{"formula": "B1 S3 Tl3", "sg": "P2₁/m", "xc": "r2SCAN", "bulk modulus [GPa]": 17}
{"formula": "Mn5 Ru1 V4", "sg": "P4/mmm", "xc": "r2SCAN", "remark": "metallic, and in good metals electrons carry most of the heat", "bulk over shear modulus": 1.45, "longitudinal sound speed [km/s]": 5.42, "transverse sound speed [km/s]": 3.25, "mean sound speed [km/s]": 3.60, "Debye temperature [K]": 451, "minimum lattice thermal conductivity [W/(m K)]": 1.2}
{"formula": "Fr3AuPo", "sg": "P63/m", "xc": "r2SCAN+rVV10", "absorption of a small sphere in water (400 to 700 nm) [μm²/μm³]": 7.1, "absorption of a small sphere in water (700 to 1350 nm) [μm²/μm³]": 13}
{"formula": "Fe1 Hf1 Rh4 Zn2", "sg": "P4/mmm", "xc": "r2SCAN", "magnetic moment [μB/atom]": 0.54}
{"formula": "Au1 La2", "sg": "C2/m", "xc": "r2SCAN", "interband ε2 (0.5 eV)": 96, "interband ε2 (0.75 eV)": 67, "interband ε2 (1 eV)": 46, "interband ε2 (1.25 eV)": 38, "interband ε2 (1.5 eV)": 33, "interband ε2 (2 eV)": 19}
{"formula": "HfTi4Cu", "sg": "P4/mmm", "xc": "r2SCAN", "formation energy [eV/atom]": 0.01}
{"formula": "Al4 Cr1 Ni15", "sg": "P4/mmm", "xc": "r2SCAN", "site moments (Cr) [μB]": -2.29}
{"formula": "Au2 Li1", "sg": "Cmcm", "xc": "r2SCAN", "reflectance (450 nm) [%]": 54, "reflectance (550 nm) [%]": 71, "reflectance (633 nm) [%]": 71, "reflectance (650 nm) [%]": 71}